Calculated properties

DD-RSH-CAM with spin-orbit coupling run on InGeTe3 in R-3 finished: theoretical VBM–CBM gap = 1.09 eV
RPBE run on zinc-blende indium monoarsenide, (110) surface (remark: relaxed again to a volume 9% larger than its try's) finished: E_ad of H using RPBE = 0.61 eV
r²SCAN run on monoclinic Sr7Mg16CrO24 in Cm finished: theoretical VBM–CBM gap = 2.75 eV
HSE run on CaCN2 in R-3m finished: theoretical E_g^dir = 5.59 eV, volumetric mass density = 2.28 g/cm³, signed distance to the hull of all other phases (positive above) = -430 meV per atom [experiment: density = 2.29 g/cm³ (hexagonal, 298 K)]
HSE run on orthorhombic Cs2SnTe4 in Pnma finished: theoretical E_g^dir = 1.24 eV, theoretical band gap in the presence of spin-orbit coupling = 1.11 eV
r²SCAN run on trigonal Li3LaP2 in P-3m1 finished: G = 47 GPa, modulus of elasticity = 111 GPa
the study of doping limits (r²SCAN+rVV10, against HSE06's band edges) run on monoclinic KGaGeS4 in P2_1 finished: n-type Fermi-level pinning position below the conduction band edge = 1.20 eV, p-type Fermi level limit above E_v = 1.05 eV
r²SCAN run on tetragonal Ba2Ti5O9 in P4/mmm finished: G = 93 GPa, modulus of elasticity = 239 GPa
G0W0@r²SCAN (with r²SCAN's spin-orbit coupling added) run on monoclinic Ag2HgSiSe2S2 in C2 finished: theoretical direct bandgap E_g,dir (G0W0 with SOC) = 1.58 eV, lowest direct bandgap relative to the fundamental bandgap (one-shot GW with spin-orbit interaction) = 0.12 eV
r²SCAN run on Mo3Zn2N in P4132, neutral Zn vacancy, Zn-rich finished: ΔE_f = 1.46 eV
GGA-PBEsol run on rhombohedral SrCu2Ga in R-3m, (10-17) surface finished: work function Φ = 3.23 eV
r²SCAN run on tetragonal NiPd2 in I4/mmm finished: heat of formation = -0.02 eV/atom